Computed values

r²SCAN+rVV10 gives 4H SiC(0001)A/BP(111)B (F-43m) a work of separation W_sep of 5.59 J/m², a minimum atom–atom distance between film and substrate of 1.74 angstrom and an interface dipole barrier of -0.679 eV. r²SCAN+rVV10 gives ScPt(110) (Pm-3m)/SiC2N4(110) (Pn-3m) (remark: this method failed a lab check: work of separation) a work of separation W_sep of 0.793 J/m².